Simulation summary

(10-1)-oriented Ga<sub>2</sub>Se<sub>5</sub> surface (space group #12) by r2SCAN+rVV10 => surface energy per unit area 0.17 J m-2
In2AlSb3 (space group I-4m2), (116) surface by r2SCAN+rVV10 => surface energy per unit area 0.61 J m-2